gaseous InMe(NiPr2), name: (diisopropylamido)(methyl)indium
functional: G0W0@ωB97X-D3(BJ)//ωB97X-D3(BJ)
remark: not checked against measurements
binding energy of occupied level 7 (counted from the highest, with levels of like energy grouped): 11.9 eV
binding energy of occupied level 8 (counted from the highest, with levels of like energy grouped): 12.3 eV
binding energy of occupied level 9 (counted from the highest, with levels of like energy grouped): 12.5 eV
binding energy of occupied level 10 (counted from the highest, with levels of like energy grouped): 13.0 eV
binding energy of occupied level 11 (counted from the highest, with levels of like energy grouped): 13.5 eV
binding energy of occupied level 12 (counted from the highest, with levels of like energy grouped): 13.8 eV

amorphous InGaZnO_x (In/Ga/Zn molar ratio 5/1/6), O atom (bonded to 1 In and 2 Zn; 3.80 Å from the defect) at interstitial H (charge +1; as a hydroxyl; nearest metals Zn at 2.4 Å, Zn at 2.4 Å, In at 2.6 Å, Ga at 2.7 Å and In at 2.9 Å)
functional: r2SCAN
remark: such values missed their lab check; a learned potential made the glass
quadrupole coupling C_Q of ¹⁷O: 4.84 MHz
field-gradient asymmetry η: 0.23

CuAl (C2/m), Cl at a vacancy of Cu near Cu on Al's site, one Al(2d) atom replaced, β of 125°
functional: PBEsol
remark: not checked against measurements
formation energy relative to that of off-center Cl on Al's site, at the 2d Al site: -0.13 eV

the gas-phase dissociation Te(NH2)(NHtBu) → Te(NHtBu) + NH2
functional: B2GP-PLYP-D3(BJ)//ωB97X-D3(BJ)
remark: not checked against measurements
bond dissociation energy at 0 K: 2.18 eV

amorphous In-Ga-Zn oxide (In:Ga:Zn = 3:1:2), O atom (bonded to 2 In and 1 Zn; 3.20 Å from the defect) at an O vacancy with one H 2.0 Å away (charge -1; as H on metal; the missing O was bonded to 3 In; the metals nearest to the vacant site are In at 1.7 Å, In at 1.7 Å, In at 2.2 Å, Ga at 3.6 Å and Ga at 3.6 Å)
functional: r2SCAN
remark: such values missed their lab check; a learned potential made the glass; metals trap two of the electrons, and in HSE06 such forms are almost never as stable as charge +1
quadrupole coupling C_Q of ¹⁷O: 3.47 MHz
field-gradient asymmetry η: 0.36

NiAl (Pm-3m), Cr migration by the vacancy mechanism, on Ni's site, paired with a vacancy of Ni, rich limits set by the pure elements or spontaneous vacancies, ignoring other compounds
functional: RPBE on r2SCAN geometries
remark: the same calculation in r2SCAN missed its lab check; an upper bound; diffusion in real samples may be far faster
activation energy of diffusion with equilibrium vacancies (Ni-rich): 3.43 eV
activation energy of diffusion with equilibrium vacancies (Al-rich): 2.39 eV

Mo (molybdenum) (Im-3m), ordered alloy with Cu on 1 of 16 Mo sites, neutral Mo15Cu supercell, space group Pm-3m, uniaxial tension along [100], transverse stresses relaxed
functional: r2SCAN
volume change (at 12.5% tensile strain): 4.4 %
volume change (at 13.8% tensile strain): 4.4 %
volume change (at 15% tensile strain): 4.4 %

WSi2 (tungsten silicide) (I4/mmm), Cl_i defect, in equilibrium with Cl2 at 1 bar, compound phases excluded
functional: RPBE on rescaled r2SCAN geometries
remark: not checked against measurements
log10 of the solubility in Cl atoms per host atom (100 °C): -121.0
log10 of the solubility in Cl atoms per host atom (400 °C): -69.3
log10 of the solubility in Cl atoms per host atom (800 °C): -45.2

a-InZnO (In:Zn = 1:2), Zn atom (with a share of the trapped electrons; neighbours O at 1.90, 2.03 and 2.09 Å; nearest metal Zn at 2.43 Å; 2.95 Å from the defect) at interstitial H (charge -1; as a hydroxyl; nearest metals Zn at 2.5 Å, Zn at 2.5 Å, In at 2.7 Å, In at 2.9 Å and Zn at 3.0 Å)
functional: r2SCAN ΔSCF
remark: not checked against measurements; a learned potential made the glass; it may ionize in a larger cell; metals trap two of the electrons, and in HSE06 such forms are almost never as stable as charge +1; includes a lasting rearrangement of the glass; without the cell's charged background, about 0.2 eV higher per unit of positive charge
core-level Zn 2p binding-energy shift (relative to its element's mean in the defect-free film): -0.02 eV

alpha-aluminum(III) oxide (R-3c), (Hf_Al + H_i) complex, charge +1, spin 1/2, about C1 symmetry, nucleus: O with 4 Al at 1.88 to 2.00 Å and 1 H at 2.03 Å, 2.03 Å from the atom with the most spin, mean of 2 alike
functional: DD-PBE0 on HSE06 geometries
remark: this charge is never the stable one
isotropic ¹⁷O hyperfine coupling a: -25.2 MHz
axial ¹⁷O hyperfine coupling b (A∥ = a + 2b): -8.76 MHz
quadrupole coupling eQVzz/h of ¹⁷O: 2.08 MHz
net spin on the atom (in its Voronoi cell): 0.046 electrons

amorphous InGaZnO_x (In/Ga/Zn molar ratio 1/3/6), In atom (bonded to 6 O; 2.67 Å from the defect) at an O vacancy holding two H (charge +2; as one H on metal and a hydroxyl; the missing O was bonded to 2 Ga and 1 Zn; nearest metals Ga at 1.8 Å, Ga at 1.9 Å, Zn at 2.6 Å, Zn at 3.2 Å and Ga at 3.4 Å)
functional: LAK on r2SCAN geometries
remark: such values missed their lab check, which had only other elements; a learned potential made the glass
quadrupole coupling C_Q of ¹¹⁵In: -241 MHz

the product complex of the gas-phase protolysis Rh(EtCp)(CO)2 + HCl → RhCl(CO)2 + EtCpH, singlet; EtCpH: 1-ethylcyclopentadiene
functional: r2SCAN-D4//ωB97X-D3(BJ)
remark: not checked against measurements
enthalpy at 298 K relative to the separated reactants: -28.5 kJ/mol

Ga on As's site near the interface of HfO2 on GaAs(110), 1.1 Å into the GaAs from interface 1, the upper (110) face of GaAs against HfO2, at a site bonded to 3 Ga + 1 Hf
functional: HISS
remark: one site in one model; the same calculation in HSE06 missed its lab check
effective correlation energy U (charge +1): 0.05 eV

ordered Hf0.5Zr0.5O2 (Pc), (Y_Hf + H_i) complex, polar orthorhombic phase, Hf and Zr in alternate (001) planes, charge -1, spin 1/2, about C1 symmetry, nucleus: O with 2 Zr at 2.11 to 2.30 Å and 2 Hf at 2.13 to 2.20 Å, 2.3 Å from the atom with the most spin
functional: r2SCAN on HSE06 geometries
remark: this charge is never the stable one; in a test radical the isotropic part was over 25% off the all-electron value
isotropic ¹⁷O hyperfine coupling a: -11.4 MHz
axial ¹⁷O hyperfine coupling b (A∥ = a + 2b): -3.30 MHz

GaN (gallium mononitride), (Li_Ga + P_N) complex, charge -1, spin 1/2, about C3v symmetry, nucleus: N with 4 Ga at 1.95 to 1.96 Å, 3.4 Å from the atom with the most spin, mean of 3 alike
functional: HSE06
principal ¹⁴N hyperfine value (smallest in size): 3.22 MHz
principal ¹⁴N hyperfine value (middle in size): 3.27 MHz
principal ¹⁴N hyperfine value (largest in size): 8.57 MHz
core-polarization part of the isotropic ¹⁴N hyperfine coupling: -1.70 MHz

protonolysis reaction MoF5 + (CH3)3CNH2 → Mo((CH3)3CNH)F4 + HF in the gas phase
functional: ωB97M-V//ωB97X-D3(BJ)
remark: this method missed its lab check on activation energies
activation enthalpy at 298 K (from separated reactants, doublet path): -16.0 kJ/mol

TiB2 (titanium diboride) (P6/mmm), Sn_Ti defect, element-rich limits at μ_i = μ_i(pure element) or where a vacancy formation energy reaches zero, other compounds neglected
functional: PBEsol on r2SCAN geometries
remark: not checked against measurements; may not be converged with the cell's size
solution energy (Ti-rich, Sn from bulk Sn): 7.67 eV
solution energy (B-rich, Sn from bulk Sn): 4.28 eV

O vacancy near the interface of amorphous HfO2 on single-layer MoS2, z = 3.0 Å into a-HfO2 (z = 0 at interface 2), bonding neighbors: 4 Hf
functional: r2SCAN+rVV10
remark: one site in one model; one charge is only metastable; a lower electronic state wasn't relaxed; the same calculation in HSE06 missed its lab check
transition level above valence band of monolayer MoS2 (+1/0): 2.32 eV

scission of surface-bound CCCHCHCC into surface-bound CCHCHCC and a carbon adatom on Rh(100)
functional: non-spin-polarized r2SCAN+rVV10//rev-vdW-DF2
remark: the same calculation in rev-vdW-DF2 missed its lab check; these minima needn't be the lowest
forward barrier from the local minimum just before the transition state: 1.149 eV
reverse barrier from the local minimum just after the transition state: 0.815 eV

tetragonal (P42/nmc) Hf0.5Zr0.5O2 with Sc on 3.12% of the cation sites and H on 1.56% of the anion sites, stress-free, one quasi-random Zr16Hf15ScO63H cell
functional: LDA
remark: the same calculation in r2SCAN+rVV10 missed its lab check
energy relative to the polar Pca21 phase: 36.1 meV per formula unit

pristine (0001) facet of β-phase Si3N4, surface Si atom (bonded to 3 N, and to C of the adsorbate; 0.2 Å below the adsorbate-free surface's top heavy atom; Si-N 1.61 to 1.79 Å, Si-adsorbate C 1.95 Å) beside reacted hexafluorobutadiene (split into C2F3 (on N and Si), C2F2 (on N and Si) and F (on Si)), at a coverage of 0.67/nm²
functional: r2SCAN ΔSCF on r2SCAN+rVV10 geometries
remark: its lab check passed, but had no case like this; the surface is metastable, as it has a lower form; other products may be lower
core-level Si 2p3/2 binding energy (from the vacuum level of the adsorbate-free surface, calibrated to one measured line): 106.26 eV
core-level Si 2p3/2 binding-energy shift (relative to the substrate's own line): -0.55 eV
initial-state part of the Si 2p3/2 shift (relative to the substrate's own line): -0.59 eV
final-state (screening) part of the Si 2p3/2 shift (relative to the substrate's own line): 0.04 eV

F-covered AlN(0001) (3 F per 4 topmost Al), C atom (bonded to 2 H, C and Zn, and to Al of the surface; C-C 1.55 Å, C-Zn 1.98 Å, C-surface Al 2.27 Å) of intact adsorbed ZnEt2, at a coverage of 1.00/nm²
functional: HSE06 ΔSCF on r2SCAN+rVV10 geometries
remark: not checked against measurements; the slab has an unscreened polarization field; at best metastable, as a reacted form is lower; a bond of the surface opens
core-level C 1s binding-energy shift (relative to C bonded to 2 H, C and Zn in gaseous ZnEt2): 1.59 eV

monoclinic zirconium(IV) oxide (P21/c), (Ge_Zr + La_Zr) complex, charge 0, spin 1/2, about C1 symmetry, nucleus: La with 7 O at 2.24 to 2.52 Å, part of the defect, 4.46 Å from the atom with the most spin
functional: PBEsol on HSE06 geometries
remark: a lower, rearranged state exists; the isotropic part lacks core polarization
isotropic ¹³⁹La hyperfine coupling a: 55.5 MHz
axial ¹³⁹La hyperfine coupling b (A∥ = a + 2b): 18.3 MHz

initially clean Cu(111) surface with O at a coverage of 9.1 × 10¹⁴ cm⁻², recoil ejection of O from the surface, 0.66 nm² slab at 0 K, O launched along the outward normal from 1.45 Å below the top atom, 4 bonds to substrate Cu
functional: RPBE on r2SCAN geometries
remark: the same calculation in r2SCAN missed its lab check on differences between elements' cohesive energies
frozen-atom removal energy (to take neutral O far away with every atom frozen): 5.21 eV

thermal ALD of CoAl on Al/Co-terminated CoAl(110) from Co(tmeda)Cl2, then Al(CH3)3, doses: 10 Pa for 2 s then 100 Pa for 10 s, with 5 s purges, tmeda: tetramethylethylenediamine
functional: a mean-field microkinetic model on RPBE//rev-vdW-DF2 (worse than guessing on published processes)
remark: this model missed its lab check; the model has no sink for the precursor's carbon, so any that stays limits growth; no growth of CoAl, with solid C favoured; that may be false, as this functional puts deposition too far uphill; not yet steady
net Al growth per cycle (200 °C): 0.022 atoms/nm²
net Co growth per cycle (200 °C): 0.00 atoms/nm²

the first transition state in the aqueous cleavage of the Si-Ge bond of SiH2-Ge on an edge of a ten-atom cage cut from silicon and capped with H, as on a (100) face, with Si elsewhere (a cluster model of SiGe) by HF2⁻, 3 further explicit waters, etchant at 1 mol/L, associative path; at this point: Si-F forms
functional: ωB97M-V/SMD//B3LYP-D4
Si-Ge Wiberg bond order (bond to the leaving group): 0.85
intrinsic atomic orbital charge on the central Si: 0.45 e
intrinsic atomic orbital charge on the leaving Ge: -0.18 e
Si-F Wiberg bond order (forming bond): 0.16

the aqueous cleavage of the Si-P bond of Si(OH)3-PH2 (a cluster model of phosphorus-doped silicon) by F⁻, 3 further explicit waters, etchant at 1 mol/L, associative path
functional: r2SCAN-D4/SMD//B3LYP-D4
remark: this method missed its lab check
Gibbs energy of the reactant complex relative to the separated reactants (25 °C): 2.6 kJ/mol
Gibbs energy of the first transition state relative to the separated reactants (Si-F forms, 25 °C): 32.9 kJ/mol
Gibbs energy of the first intermediate relative to the separated reactants (adduct, 25 °C): 22.7 kJ/mol
Gibbs energy of the second transition state relative to the separated reactants (Si-P breaks, 25 °C): 29.0 kJ/mol
Gibbs energy of the second intermediate relative to the separated reactants (with the bond broken and a new group on the center, 25 °C): -1.9 kJ/mol
Gibbs energy of the third transition state relative to the separated reactants (H transfer, 25 °C): -3.0 kJ/mol

amorphous In-Zn oxide (In:Zn = 5:1), O atom (bonded to 3 In and 1 Zn; 2.47 Å from the defect) at an O vacancy holding one H (charge +1; as H on metal; the missing O was bonded to 3 In; nearest metals In at 2.0 Å, In at 2.0 Å, In at 2.2 Å, Zn at 3.3 Å and In at 3.6 Å)
functional: LAK on r2SCAN geometries
remark: such values missed their lab check; a learned potential made the glass
quadrupole coupling C_Q of ¹⁷O: -2.48 MHz

Ru(0001) (clean surface), ordered monolayer of the amine C10H6F17N (R-NH2 → RNH2*, R = 1H,1H,2H,2H-perfluorodecyl), packing density 3.17 molecules/nm², 2 per supercell
functional: rev-vdW-DF2
remark: not checked against measurements
reaction energy per molecule (from the uncoated surface and the gas, negative if favourable): -1.84 eV
reaction energy per area (from the uncoated surface and the gas, negative if favourable): -5.9 eV/nm²
work function of the uncoated surface: 5.35 eV

4H-SiC(0001) with 1 ML H (one per top Si), reaction Si-H* + AlMe3 → Si-AlMe2* + CH4 (ligand exchange on a hydrogen-ended surface), 0.98 nm² surface cell
functional: HSE06-D3(BJ)//r2SCAN+rVV10 with a CCSD(T) cluster correction
remark: not checked against measurements; on the hexagonally stacked one of this polytype's two terraces
adsorption energy before reaction (negative if bound): -0.48 eV
reaction energy (from the separated reactants to the separated products): -0.40 eV
reaction energy (from the separated reactants to the adsorbed products, before desorption): -0.56 eV
desorption energy of the gaseous product: 0.16 eV

fluorinated hexagonal La2O3(0001), with 15.0 F per nm², band of the symmetric La-F stretch of F bonded to two La (mixed with the antisymmetric La-F stretch of F bonded to four La; antisymmetric La-F stretch of F bonded to three La; one mode per cell), 1.2 nm² supercell
functional: r2SCAN+rVV10
remark: one of several forms of this termination
mean length of the stretching bonds: 2.321 Å
Cartesian force constant between the bond's two atoms (along the bond): 5.3 eV/Å²

individual V atom on a free-standing 1H-MoSe2 membrane with a defect cut from its upper face by removing one Mo and three Se atoms bonded to it
functional: RPBE on r2SCAN+rVV10 geometries
remark: the same calculation in r2SCAN+rVV10 missed its lab check
binding energy (at its deepest site, against the free atom, positive if bound): 5.64 eV
energy relative to the free atom (at the transition state for passing through): -4.84 eV
energy relative to an adatom on the pristine sheet (at its deepest site): -4.08 eV
energy relative to an adatom on the pristine sheet (at the transition state for passing through): -3.28 eV